1. Ta4Nb3 in R-3m: DFT-r2SCAN cell volume per atom 18.1 Å3/atom
2. potassium cerium praseodymium sulfide K4CePr3S8 in R-3m, no. 166: DFT-HSE06 (remark: 4f levels left out) computed E_g 2.87 eV
3. nickel palladium telluride NiPdTe6 in R-3, no. 148: r²SCAN+rVV10 cell volume per atom 24.6 Å3/atom
4. PrSn2 intermetallic in Cmmm, no. 65: DFT-r2SCAN mean atoms-in-molecules (AIM) charge on Pr 1.35 e, mean atoms-in-molecules (AIM) charge on Sn -0.68 e
5. TbYO2(OH)2 in Pm: DFT-r2SCAN E(VB) − E(VB−1) 0.37 eV
6. PbVO2(PO4) in P21/c, no. 14: DFT-r2SCAN 11 component of the elastic stiffness tensor in Voigt notation 77.0 GPa, 12 component of the elastic stiffness tensor in Voigt notation 57.6 GPa, 13 component of the elastic stiffness tensor in Voigt notation 63.8 GPa, 22 component of the elastic stiffness tensor in Voigt notation 172 GPa, 23 component of the elastic stiffness tensor in Voigt notation 66.2 GPa, 33 component of the elastic stiffness tensor in Voigt notation 139 GPa
7. Sc5Mg4 intermetallic in I4/mmm, no. 139: DFT-r2SCAN shear modulus 28.1 GPa, modulus of elasticity 70.4 GPa, Poisson's ratio 0.25, ρ 2.48 g/cm3, bulk modulus B 47.8 GPa, universal elastic anisotropy (A_U) 2.8
8. rubidium lithium zirconium selenide RbLiZrSe3 in P21/m, no. 11: r²SCAN+rVV10 shifted to the HSE06 gap n(0) 2.49, high-frequency relative permittivity 6.18, index of refraction n for 589 nm light 3.03, Δn(λ → ∞) 0.301, birefringence at 589 nm 0.959, lowest photon energy with direct absorption coefficient α_dir ≥ 1 μm⁻¹ 2.00 eV
9. Cu(AsF6)F in Imma, no. 74: DFT-HSE06 max abs(m) in Cu atomic spheres 0.82 μB
10. palladium silver sulfide Pd6Ag2S in Fm-3m, no. 225: DFT-r2SCAN lightness in the CIE L*a*b* color space 71, CIELAB a* (+ red, − green) 1, b* value -1, C* value in CIELAB color space 1
11. cesium zinc chromium chloride CsZnCrCl6 in P312, no. 149: DFT-HSE06 computed E_g 4.24 eV
12. YNbON2 in Pmc21, no. 26: DFT-r2SCAN hole effective mass along c 1.6 m₀, a-axis hole effective mass 2.0 m₀, hole effective mass along [010] 6.2 m₀